First-principles data

We ran DD-r2SCAN on an oxygen–yttrium divacancy in cubic yttrium sesquioxide (space group Ia-3) (ground-state configuration in each charge state) (remark: its two charges lie on unlike sites or axes; not checked against measurements) and found that its trap level Et − Ev (−/2−) is 5.02 eV, its dε(-1/-2)/dP, referenced to the VBM is 18 meV/GPa and its pressure coefficient of EC − ε(-1/-2) is 12 meV/GPa.
We ran DFT-r2SCAN on an O atom (bonded to 3 Ga; 3.09 Å from the defect) at an O vacancy (charge +2; the missing O was bonded to 1 In and 2 Ga; nearest metals In at 2.1 Å, Ga at 2.3 Å, Ga at 2.5 Å, Ga at 2.6 Å and Ga at 3.5 Å) in amorphous In-Ga-Zn oxide (In:Ga:Zn = 2:3:1) (remark: not checked against measurements; a learned potential made the glass; without the cell's charged background, about 0.2 eV higher per unit of positive charge; with the core hole its sign may differ) and found that its initial-state chemical shift of the O 1s binding energy from its mean in the defect-free film is 0.90 eV and its ΔEB(O 1s, initial state) with respect to the same site in the defect-free cell is 0.05 eV.
We ran PBEsol ΔSCF on r2SCAN+rVV10 geometries on a surface O atom (bonded to H and Si, and to Mo of the adsorbate; donating an H bond to O; 0.2 Å below the adsorbate-free surface's top heavy atom) beside the adsorbed product of the step O-MoCl4* + iPrOH → O-MoCl3(OiPr)* + HCl (earlier: MoCl5 binds at O-H and loses Cl as HCl) on α-cristobalite SiO2(101) with 4.9 single silanols per nm² (coverage 0.61 per nm²) (remark: its lab check passed, but had no case like this; the product may have lower forms) and found that its O 1s binding energy (referenced to the vacuum level of the adsorbate-free surface, calibrated to one measured line) is 538.86 eV and its O 1s core-level shift with respect to the substrate line is 0.92 eV.
We ran rev-vdW-DF2 on Hf(HI)NI on Hf/N-terminated HfN(100) (remark: the program warned about an electronic state) and found that its Bader net charge Q_ads is -0.82 e, its adsorption-induced work function change at a coverage of one adsorbate per 1.03 nm² is 1.20 eV and its highest harmonic vibrational frequency of the adsorbate is 1128 cm^-1.
When the transition state of the gas-phase silylation Al(CH3CH(CH3)O)(CH3)2 + SiH4 → Al(SiH3)(CH3)2 + CH3CH(CH3)OH (singlet path) is calculated with ωB97X-D3(BJ), the magnitude of the imaginary vibrational frequency is 1303 cm^-1, the bond length d_Al–H of the additional bond between the two reacting species is 1.84 angstrom, the Al-H Mayer bond order (extra bond between the reactants) is 0.15 and the net Hirshfeld charge on the first reactant moiety is 0.03 e.
We ran RPBE ΔSCF on r2SCAN+rVV10 geometries on a surface Ru atom (bonded to 6 Al and 4 Ru, and to N of the adsorbate; 0.2 Å above the adsorbate-free surface's top heavy atom) beside reacted N2O (split into N2 (on Ru) and O (on Al and Ru)) on clean (110) surface of RuAl (1.00 nm⁻² coverage) (remark: its lab check passed, but had no case like this; its calibration, in a metal, may not carry over; other products may be lower) and found that its Fermi-referenced Ru 3d5/2 XPS binding energy calibrated to a single measured peak is 279.15 eV.
When Rh2Si (space group Pnma) is calculated with RPBE (remark: not checked against measurements), the electron-phonon mass enhancement parameter λ is 0.499, the transport e-ph coupling strength in the a direction, λtr,a is 0.505, the electron–phonon transport coupling parameter λtr for current along b is 0.497, the λtr,c is 0.499 and the ωln (log-averaged phonon frequency) is 16.4 meV.
When S incorporated on the N sublattice next to a N vacancy defect in β-trisilicon tetranitride (space group P6_3/m) (lowest-energy state along the hop path) is calculated with DFT-HSE06 (remark: a rival form or path lies close; not checked against measurements), the lowest eigenvalue of the elastic dipole tensor in charge state +2, with the Fermi level at the VBM (positive for lattice expansion) is 11.6 eV, the intermediate principal value of the elastic dipole tensor (positive = expansive) for charge state +2, Fermi level at the VBM is 12.8 eV and the largest elastic dipole eigenvalue at charge +2, Fermi energy at the valence-band maximum (positive if the lattice expands) is 22.2 eV.
We ran HSE06 on r2SCAN geometries on an O atom (of a hydroxyl; neighbours Ga at 1.90 Å (which has 4 O), In at 2.32 Å (6 O); H at 0.982 Å; 0.98 Å from the defect) at interstitial H (charge -1; as a hydroxyl; nearest metals Ga at 2.4 Å, Zn at 2.6 Å, In at 2.8 Å, Ga at 3.1 Å and Zn at 3.3 Å) in amorphous form of InGaZnO4 (remark: such values missed their lab check; a learned potential made the glass; metals trap two of the electrons, and in HSE06 such forms are almost never as stable as charge +1; includes a lasting rearrangement of the glass) and found that its C_Q (e²qQ/h) of ¹⁷O is 7.46 MHz and its quadrupolar asymmetry is 0.61.
We ran rev-vdW-DF2 on MoF5 on Si-terminated h-MoSi2(10-11) (remark: this method missed its lab check; the surface itself rearranges) and found that its adsorption energy ΔE_ads (exothermic negative) is -2.34 eV and its formation energy referenced to solid Mo and gas-phase HF and H2 is -2.96 eV.
We ran r2SCAN-D4//ωB97X-D3(BJ) on the gas-phase silylation ZrCl4 + Si2H6 → Zr(SiH3)Cl3 + SiH3Cl (remark: not checked against measurements) and found that its activation enthalpy at 298 K relative to the separated reactants on the singlet surface is 144.5 kJ/mol.
When the breaking of the Ti-O bond in a cluster model of TiO2, Ti(OH)2F-OTi(OH)3, by HF with H3O⁺ participation in the aqueous phase (1 M pre-complexed etchant, +3 explicit H2O, new metal-ligand bond forms first) is calculated with LC-ωPBE-D3(BJ)/SMD//B3LYP-D4 (remark: this method missed its lab check; the change with temperature is unreliable; the metal has fewer neighbors than in many solids, so may react far more easily than its film; the metal may hold too few waters; ωB97M-V's barriers on metals are below measured ones; forms with a further bridge, which can be much lower, were left out), the log10(k_Eyring/s⁻¹) per bond at 80 °C with 1 mol/L pre-associated etchant is 4.4.